First-principles data

We ran LC-ωPBE-D3(BJ)/SMD//B3LYP-D4 on the aqueous cleavage of the Si-N bond of Si(NH2)2F-NHSiH3 (a cluster model of silicon nitride) by F⁻ with NH4⁺ (3 further explicit waters, etchant at 1 mol/L, its parts already together, associative path) (remark: this method missed its lab check) and found that its ΔG(separated reactants → reactant complex) at 25 °C is 22.2 kJ mol⁻¹, its ΔG‡(TS1) vs. separated reactants (Si–F formation, 25 °C) is 34.3 kJ mol⁻¹, its relative free energy ΔG of the adduct IM1 at 25 °C (separated reactants taken as zero) is 13.2 kJ mol⁻¹, its Gibbs free energy of the second transition state (H transfer) relative to the separated reactants at 25 °C is 30.5 kJ mol⁻¹, its ΔG of the second intermediate vs. separated reactants (adduct, 25 °C) is 24.7 kJ mol⁻¹ and its free energy of the third transition state (Si-N bond breaking) with respect to the isolated reactants at 25 °C is 35.8 kJ mol⁻¹.
We ran r2SCAN-D4/SMD//B3LYP-D4 on rupture of the Ga–O bond of Ga(OH)2(H2O)-OGa(OH)2(H2O) (a molecular model of Ga2O3) on attack by acetic acid in water (3 additional explicit water molecules, 1 M etchant, pathway in which the metal first binds the incoming group) (remark: this method missed its lab check; includes the metal's uptake of water; the metal may hold too few waters; forms with a further bridge, which can be much lower, were left out) and found that its ΔG(separated reactants → reactant complex) at 25 °C is -14.7 kJ mol⁻¹, its ΔG_TS1 referenced to the separate reactants (Ga–O bond making and H transfer, T = 25 °C) is -5.8 kJ mol⁻¹, its ΔG(INT) relative to isolated reactants (bond unbroken, new metal-bound group other than H₂O, T = 25 °C) is -35.1 kJ mol⁻¹, its ΔG of TS2 vs. separated reactants (Ga–O cleavage, 25 °C) is 7.6 kJ mol⁻¹ and its relative Gibbs energy of the post-reaction complex (25 °C, separated reactants as zero) is -12.5 kJ mol⁻¹.
When the aqueous cleavage of the Si-Cl bond of SiCl3-Cl by water (helped by HF) (3 further explicit waters, etchant at 1 mol/L, associative path) is calculated with LC-ωPBE-D3(BJ)/SMD//B3LYP-D4 (remark: this method missed its lab check), the ΔG(separated reactants → reactant complex) at 25 °C is 35.5 kJ mol⁻¹, the ΔG_TS1 referenced to the separate reactants (Si–F bond making and H transfer, T = 25 °C) is 57.5 kJ mol⁻¹, the relative free energy ΔG of the adduct IM1 at 25 °C (separated reactants taken as zero) is 4.2 kJ mol⁻¹, the Gibbs energy of the Si–O bond-forming transition state (TS2) at 25 °C measured from the reactants at infinite separation is 25.4 kJ mol⁻¹, the ΔG of the second intermediate vs. separated reactants (adduct, 25 °C) is 4.5 kJ mol⁻¹ and the G(TS3) − G(separated reactants) at 25 °C for Si–F bond breaking with 2 H transfers is 60.3 kJ mol⁻¹.
When the Si(OSiH3)2(NH2)-OSiH3 + OH⁻ reaction in water (Si–O cleavage, silicon oxynitride cluster model) (3 additional explicit H₂O, etchant at 1 mol L⁻¹, associative reaction path) is calculated with ωB97M-V/SMD//B3LYP-D4 (remark: this method missed its lab check), the ΔG(separated reactants → reactant complex) at 25 °C is 37.6 kJ mol⁻¹, the ΔG‡(TS1) vs. separated reactants (Si–O formation, 25 °C) is 44.8 kJ mol⁻¹, the relative Gibbs energy of the intermediate adduct (25 °C, separated reactants taken as zero) is -2.3 kJ mol⁻¹, the ΔG of TS2 vs. separated reactants (Si–O cleavage, 25 °C) is 27.4 kJ mol⁻¹ and the relative Gibbs energy of the post-reaction complex (25 °C, separated reactants as zero) is -25.0 kJ mol⁻¹.
We ran ωB97M-V/C-PCM//B3LYP-D4 on OH⁻ attack on a Si(NH2)3-NHSi(CH3)3 cluster representing SiCN with Si–N bond rupture in aqueous medium (3 additional explicit H₂O, etchant at 1 mol L⁻¹, associative reaction path) (remark: this method missed its lab check) and found that its ΔG(separated reactants → reactant complex) at 25 °C is 34.7 kJ mol⁻¹, its ΔG‡(TS1) vs. separated reactants (Si–O formation, 25 °C) is 74.9 kJ mol⁻¹, its relative free energy ΔG of the adduct IM1 at 25 °C (separated reactants taken as zero) is 55.9 kJ mol⁻¹, its Gibbs free energy of the second transition state (H transfer) relative to the separated reactants at 25 °C is 81.7 kJ mol⁻¹, its ΔG of the second intermediate vs. separated reactants (adduct, 25 °C) is 61.5 kJ mol⁻¹ and its relative Gibbs energy of the post-reaction complex (25 °C, separated reactants as zero) is -8.2 kJ mol⁻¹.
When the oxidation of the Ge–Sn linkage in the GeSn model compound GeH2(OH)–SnH3 with AcOOH in H2O (3 additional explicit water molecules, 1 M etchant, single-step oxidation) is calculated with PBE0-D3(BJ)/SMD//B3LYP-D4 (remark: this method missed its lab check), the ΔG(separated reactants → reactant complex) at 25 °C is 13.4 kJ mol⁻¹, the relative free energy of the TS (Ge-Sn and O-O cleavage with Ge-O and Sn-O formation, separated reactants = 0, 25 °C) is 102.4 kJ mol⁻¹ and the relative Gibbs energy of the post-reaction complex (25 °C, separated reactants as zero) is -353.0 kJ mol⁻¹.
When acid-mediated (H3O⁺) hydrolytic scission of the Si–O bond in aqueous Si(OH)3-OGa(OH)2(H2O) (a molecular model of gallium silicate) (3 additional explicit H₂O, etchant at 1 mol L⁻¹, associative reaction path) is calculated with ωB97M-V/SMD//B3LYP-D4 (remark: this method missed its lab check; includes the metal's uptake of water; the metal may hold too few waters; forms with a further bridge, which can be much lower, were left out), the ΔG(separated reactants → reactant complex) at 25 °C is -13.4 kJ mol⁻¹, the relative free energy ΔG of the adduct IM1 at 25 °C (separated reactants taken as zero) is 48.5 kJ mol⁻¹, the Gibbs free energy of the second transition state (H transfer) relative to the separated reactants at 25 °C is 48.6 kJ mol⁻¹, the ΔG of the second intermediate vs. separated reactants (adduct, 25 °C) is 36.5 kJ mol⁻¹, the free energy of the third transition state (Si-O bond breaking) with respect to the isolated reactants at 25 °C is 40.2 kJ mol⁻¹ and the relative Gibbs energy of the post-reaction complex (25 °C, separated reactants as zero) is 10.7 kJ mol⁻¹.
When the aqueous cleavage of the Si-Ge bond of SiF3-GeH3 (a cluster model of SiGe) by F⁻ (3 further explicit waters, etchant at 1 mol/L, associative path) is calculated with ωB97M-V/C-PCM//B3LYP-D4 (remark: this method missed its lab check), the ΔG(separated reactants → reactant complex) at 25 °C is 43.8 kJ mol⁻¹, the relative free energy ΔG of the adduct IM1 at 25 °C (separated reactants taken as zero) is -28.8 kJ mol⁻¹, the Gibbs energy of the Si–O bond-forming transition state (TS2) at 25 °C measured from the reactants at infinite separation is -16.2 kJ mol⁻¹, the ΔG of the second intermediate vs. separated reactants (adduct, 25 °C) is -22.2 kJ mol⁻¹, the free energy of the third transition state (Si-Ge bond breaking) with respect to the isolated reactants at 25 °C is 23.6 kJ mol⁻¹ and the INT3 free energy at 25 °C referenced to infinitely separated reactants (after bond scission, with a new group on the reaction center) is -5.2 kJ mol⁻¹.
We ran LC-ωPBE-D3(BJ)/SMD//B3LYP-D4 on the aqueous cleavage of the Si-N bond of Si(OH)3-N(CH3)2 (a cluster model of SiCN) by F⁻ (3 further explicit waters, etchant at 1 mol/L, associative path) (remark: this method missed its lab check) and found that its ΔG(separated reactants → reactant complex) at 25 °C is 22.1 kJ mol⁻¹, its ΔG‡(TS1) vs. separated reactants (Si–F formation, 25 °C) is 55.4 kJ mol⁻¹, its relative Gibbs energy of the intermediate adduct (25 °C, separated reactants taken as zero) is 8.1 kJ mol⁻¹, its ΔG of TS2 vs. separated reactants (Si–N cleavage, 25 °C) is 13.7 kJ mol⁻¹ and its relative Gibbs energy of the post-reaction complex (25 °C, separated reactants as zero) is -10.0 kJ mol⁻¹.
When Si–H bond cleavage in the silicon cluster model SiH(SiH3)2-H by HF2⁻ in aqueous solution (4 additional explicit H₂O, etchant at 1 mol L⁻¹, associative reaction path) is calculated with DLPNO-CCSD(T)/CBS//B3LYP-D4 plus ωB97M-V/SMD solvation (remark: this method missed its lab check), the ΔG(separated reactants → reactant complex) at 25 °C is 31.7 kJ mol⁻¹, the ΔG‡(TS1) vs. separated reactants (Si–F formation, 25 °C) is 85.9 kJ mol⁻¹, the relative Gibbs energy of the intermediate adduct (25 °C, separated reactants taken as zero) is 75.6 kJ mol⁻¹, the free energy of the second transition state (Si–H bond breaking and hydrogen transfer) with respect to the isolated reactants at 25 °C is 92.3 kJ mol⁻¹ and the relative Gibbs energy of the post-reaction complex (25 °C, separated reactants as zero) is -32.1 kJ mol⁻¹.
We ran PBE0-D3(BJ)/SMD//B3LYP-D4 on the aqueous cleavage of the Si-C bond of Si(OH)3-C2H5 (a cluster model of a low-k film, as made or after a plasma) by F⁻ (3 additional explicit H₂O, etchant at 1 mol L⁻¹, associative reaction path) (remark: this method missed its lab check) and found that its ΔG(separated reactants → reactant complex) at 25 °C is 14.4 kJ mol⁻¹, its ΔG‡(TS1) vs. separated reactants (Si–F formation, 25 °C) is 62.5 kJ mol⁻¹, its relative Gibbs energy of the intermediate adduct (25 °C, separated reactants taken as zero) is 57.0 kJ mol⁻¹, its free energy of the second transition state (Si–C bond breaking and hydrogen transfer) relative to the isolated reactants at 25 °C is 167.7 kJ mol⁻¹ and its relative Gibbs energy of the post-reaction complex (25 °C, separated reactants as zero) is -62.5 kJ mol⁻¹.
We ran PBE0-D3(BJ)/SMD//B3LYP-D4 on HF2⁻ attack on a Si(OH)F2-OSi(OH)3 cluster representing SiO2 with Si–O bond rupture in aqueous medium (3 additional explicit H₂O, etchant at 1 mol L⁻¹, associative reaction path) (remark: this method missed its lab check) and found that its ΔG(separated reactants → reactant complex) at 25 °C is -13.4 kJ mol⁻¹, its ΔG_TS1 referenced to the separate reactants (Si–F bond making and H transfer, T = 25 °C) is 8.6 kJ mol⁻¹, its relative free energy ΔG of the adduct IM1 at 25 °C (separated reactants taken as zero) is -18.9 kJ mol⁻¹, its Gibbs free energy ΔG at 25 °C of the second transition state, in which the Si–F bond forms and hydrogen is transferred, referenced to infinitely separated reactants is 32.5 kJ mol⁻¹, its ΔG of the second intermediate vs. separated reactants (adduct, 25 °C) is 18.5 kJ mol⁻¹ and its Gibbs energy of the third reaction intermediate (adduct) minus the summed Gibbs energies of the individual reactants at 25 °C is 3.8 kJ mol⁻¹.
We ran LC-ωPBE-D3(BJ)/SMD//B3LYP-D4 on rupture of the Ga–As bond of Ga(OH)2(H2O)-AsH2 (a molecular model of GaAs) on attack by acetic acid in water (3 additional explicit water molecules, 1 M etchant, pathway in which the metal first binds the incoming group) (remark: this method missed its lab check; includes the metal's uptake of water; the metal may hold too few waters) and found that its ΔG(separated reactants → reactant complex) at 25 °C is -8.7 kJ mol⁻¹, its Gibbs energy of the first transition state relative to the separated reactants (3 H transfers, 25 °C) is 72.0 kJ/mol, its Gibbs energy of the first intermediate relative to the separated reactants (with the bond whole and no new group other than water on the metal, 25 °C) is 13.5 kJ/mol, its Gibbs free energy ΔG at 25 °C of the second transition state, in which the Ga–O bond forms and hydrogen is transferred, referenced to infinitely separated reactants is 10.6 kJ mol⁻¹, its Gibbs free energy of the second intermediate (bond intact, new non-water ligand on the metal) relative to the separated reactants at 25 °C is 5.0 kJ mol⁻¹ and its relative Gibbs energy of the post-reaction complex (25 °C, separated reactants as zero) is -7.6 kJ mol⁻¹.
When aqueous Si-O scission with the H3PO4/H3O⁺ pair as the etchant (Si(OSiH3)(OH)2-OSiH3 cluster for SiO2) (1 M pre-complexed etchant, +3 explicit H2O, associative route) is calculated with ωB97M-V/C-PCM//B3LYP-D4 (remark: this method missed its lab check), the ΔG(separated reactants → reactant complex) at 25 °C is 20.8 kJ mol⁻¹, the ΔG‡(TS1) vs. separated reactants (Si–O formation, 25 °C) is 57.4 kJ mol⁻¹, the relative free energy ΔG of the adduct IM1 at 25 °C (separated reactants taken as zero) is 46.1 kJ mol⁻¹, the Gibbs free energy of the second transition state (H transfer) relative to the separated reactants at 25 °C is 68.2 kJ mol⁻¹, the ΔG of the second intermediate vs. separated reactants (adduct, 25 °C) is 63.3 kJ mol⁻¹ and the relative Gibbs energy of the post-reaction complex (25 °C, separated reactants as zero) is 37.6 kJ mol⁻¹.
We ran ωB97M-V/SMD//B3LYP-D4 on the aqueous cleavage of the Si-O bond of Si(CH3)3-OSiH3 (a cluster model of a low-k organosilicate) by F⁻ with NH4⁺ (3 further explicit waters, etchant at 1 mol/L, its parts already together, associative path) (remark: this method missed its lab check) and found that its ΔG(separated reactants → reactant complex) at 25 °C is 31.7 kJ mol⁻¹, its ΔG‡(TS1) vs. separated reactants (Si–F formation, 25 °C) is 80.8 kJ mol⁻¹, its relative Gibbs energy of the intermediate adduct (25 °C, separated reactants taken as zero) is 73.6 kJ mol⁻¹, its ΔG of TS2 vs. separated reactants (Si–O cleavage, 25 °C) is 74.0 kJ mol⁻¹ and its relative Gibbs energy of the post-reaction complex (25 °C, separated reactants as zero) is 47.0 kJ mol⁻¹.
We ran ωB97M-V/SMD//B3LYP-D4 on the H3PO4-aided aqueous reaction of water with the SiCN model cluster Si(OH)3-N(CH3)2 that breaks the Si–N bond (3 additional explicit H₂O, etchant at 1 mol L⁻¹, associative reaction path) (remark: this method missed its lab check) and found that its ΔG(separated reactants → reactant complex) at 25 °C is -22.3 kJ mol⁻¹, its ΔG‡(TS1) vs. separated reactants (Si–O formation, 25 °C) is -9.0 kJ mol⁻¹, its relative free energy ΔG of the adduct IM1 at 25 °C (separated reactants taken as zero) is -12.9 kJ mol⁻¹, its ΔG of the second intermediate vs. separated reactants (adduct, 25 °C) is -16.3 kJ mol⁻¹, its Gibbs energy of the third activated complex (breaking of the Si-N bond and transfer of H) minus that of the separated reactants at 25 °C is -4.9 kJ mol⁻¹ and its relative Gibbs energy of the post-reaction complex (25 °C, separated reactants as zero) is -99.5 kJ mol⁻¹.
When Si-Si bond cleavage in SiH2(OH)-Si(SiH3)3 (a cluster model of silicon) by HF in aqueous solution (3 additional explicit H₂O, etchant at 1 mol L⁻¹, associative reaction path) is calculated with ωB97M-V/C-PCM//B3LYP-D4 (remark: this method missed its lab check), the ΔG(separated reactants → reactant complex) at 25 °C is 23.5 kJ mol⁻¹, the relative Gibbs free energy of TS1 (Si-F bond forming and 2 H transfers, 25 °C, separated reactants set to zero) is 65.3 kJ mol⁻¹, the relative free energy ΔG of the adduct IM1 at 25 °C (separated reactants taken as zero) is 59.4 kJ mol⁻¹, the ΔG of the second intermediate vs. separated reactants (bond broken, new group bound to the center, 25 °C) is 51.2 kJ mol⁻¹ and the relative Gibbs energy of the post-reaction complex (25 °C, separated reactants as zero) is -84.1 kJ mol⁻¹.
We ran ωB97M-V/SMD//B3LYP-D4 on native-oxide Si-H bond rupture by HF in aqueous media (Si(OSiH3)3-H cluster model of the oxide on silicon) (3 additional explicit H₂O, etchant at 1 mol L⁻¹, associative reaction path) (remark: this method missed its lab check) and found that its ΔG(separated reactants → reactant complex) at 25 °C is 33.4 kJ mol⁻¹, its ΔG_TS1 referenced to the separate reactants (Si–F bond making and H transfer, T = 25 °C) is 60.4 kJ mol⁻¹, its relative Gibbs energy of the intermediate adduct (25 °C, separated reactants taken as zero) is 54.2 kJ mol⁻¹, its Gibbs free energy of TS2 (Si–H cleavage and 2 H transfers) relative to the separated reactants at 25 °C is 83.3 kJ mol⁻¹ and its relative Gibbs energy of the post-reaction complex (25 °C, separated reactants as zero) is -72.5 kJ mol⁻¹.
We ran r2SCAN-D4/SMD//B3LYP-D4 on the aqueous cleavage of the Y-O bond of Y(OH)2(H2O)-OY(OH)2(H2O) (a cluster model of Y2O3) by F⁻ (3 further explicit waters, etchant at 1 mol/L, a path on which the metal first binds the new group) (remark: this method missed its lab check; includes the metal's uptake of water; the metal may hold too few waters; forms with a further bridge, which can be much lower, were left out) and found that its ΔG(separated reactants → reactant complex) at 25 °C is -57.5 kJ mol⁻¹, its ΔG‡(TS1) vs. separated reactants (Y–F formation, 25 °C) is -15.2 kJ mol⁻¹, its ΔG(INT) relative to isolated reactants (bond unbroken, new metal-bound group other than H₂O, T = 25 °C) is -79.6 kJ mol⁻¹, its ΔG of TS2 vs. separated reactants (Y–O cleavage, 25 °C) is -19.4 kJ mol⁻¹ and its relative Gibbs energy of the post-reaction complex (25 °C, separated reactants as zero) is -21.0 kJ mol⁻¹.
When the aqueous cleavage of the Si-O bond of Si(OH)2-O in the ring Si(OH)2O(Si(OH)2O)2 (a cluster model of strained SiO2) by HF with H3O⁺ (1 M pre-complexed etchant, +3 explicit H2O, associative route) is calculated with PBE0-D3(BJ)/SMD//B3LYP-D4 (remark: this method missed its lab check), the ΔG(separated reactants → reactant complex) at 25 °C is 11.2 kJ mol⁻¹, the ΔG_TS1 referenced to the separate reactants (Si–F bond making and H transfer, T = 25 °C) is 49.9 kJ mol⁻¹, the relative free energy ΔG of the adduct IM1 at 25 °C (separated reactants taken as zero) is 33.5 kJ mol⁻¹, the ΔG of the second intermediate vs. separated reactants (adduct, 25 °C) is 39.5 kJ mol⁻¹, the free energy of the third transition state (Si-O bond breaking) with respect to the isolated reactants at 25 °C is 41.5 kJ mol⁻¹ and the relative Gibbs energy of the post-reaction complex (25 °C, separated reactants as zero) is -4.5 kJ mol⁻¹.
We ran LC-ωPBE-D3(BJ)/SMD//B3LYP-D4 on the Ge-Ge bond-breaking attack of NH2O⁻(aq) on the GeH2(GeH3)-GeH3 cluster model of germanium (with 3 extra water molecules treated explicitly, 1 mol L⁻¹ etchant, direct pathway involving no adduct) (remark: this method missed its lab check) and found that its ΔG(separated reactants → reactant complex) at 25 °C is 16.0 kJ mol⁻¹, its relative free energy of the post-cleavage intermediate carrying a new group on its center (25 °C, sum of isolated reactants set to zero) is 90.0 kJ mol⁻¹, its Gibbs free energy of the second transition state (H transfer) relative to the separated reactants at 25 °C is 127.8 kJ mol⁻¹ and its relative Gibbs energy of the post-reaction complex (25 °C, separated reactants as zero) is 39.5 kJ mol⁻¹.
When Ge–O bond cleavage in Ge(GeH3)3–OH (germanium cluster model) by HF in aqueous solution (with 3 extra water molecules treated explicitly, 1 mol L⁻¹ etchant, direct pathway involving no adduct) is calculated with PBE0-D3(BJ)/SMD//B3LYP-D4 (remark: this method missed its lab check), the ΔG(separated reactants → reactant complex) at 25 °C is 8.6 kJ mol⁻¹, the ΔG‡ relative to separated reactants (Ge–F forming, Ge–O breaking, 4 H transfers, 25 °C) is 77.1 kJ mol⁻¹ and the relative Gibbs energy of the post-reaction complex (25 °C, separated reactants as zero) is 14.2 kJ mol⁻¹.
When HF2⁻ attack on a Ga(OH)2(H2O)-NHGa(OH)2(H2O) cluster representing GaN with Ga–N bond rupture in aqueous medium (3 additional explicit water molecules, 1 M etchant, pathway in which the metal first binds the incoming group) is calculated with PBE0-D3(BJ)/SMD//B3LYP-D4 (remark: this method missed its lab check; includes the metal's uptake of water; the metal may hold too few waters; forms with a further bridge, which can be much lower, were left out), the ΔG(separated reactants → reactant complex) at 25 °C is -12.7 kJ mol⁻¹, the ΔG‡(TS1) vs. separated reactants (Ga–F formation, 25 °C) is 12.1 kJ mol⁻¹, the ΔG for forming the first intermediate, with the bond unbroken and a new non-water ligand on the metal, from the separate reactants at 25 °C is -18.3 kJ mol⁻¹, the Gibbs free energy of TS2 (Ga–F bond formation and 2 H transfers) relative to the separated reactants at 25 °C is -3.6 kJ mol⁻¹, the Gibbs free energy of the second intermediate (bond intact, new non-water ligand on the metal) relative to the separated reactants at 25 °C is -31.2 kJ mol⁻¹ and the free energy of the third transition state (Ga-N bond breaking) with respect to the isolated reactants at 25 °C is 24.9 kJ mol⁻¹.
When the rupture of the Si–N linkage of the Si(OH)2-NH moiety in a ring-shaped silicon nitride model cluster, Si(OH)2NH(SiH2NH)3, by H3PO4 in water (3 additional explicit H₂O, etchant at 1 mol L⁻¹, associative reaction path) is calculated with ωB97M-V/SMD//B3LYP-D4 (remark: this method missed its lab check), the ΔG(separated reactants → reactant complex) at 25 °C is 19.4 kJ mol⁻¹, the ΔG‡(TS1) vs. separated reactants (Si–O formation, 25 °C) is 38.4 kJ mol⁻¹, the relative Gibbs energy of the intermediate adduct (25 °C, separated reactants taken as zero) is 6.2 kJ mol⁻¹, the ΔG of TS2 vs. separated reactants (Si–N cleavage, 25 °C) is 21.6 kJ mol⁻¹ and the relative Gibbs energy of the post-reaction complex (25 °C, separated reactants as zero) is -38.5 kJ mol⁻¹.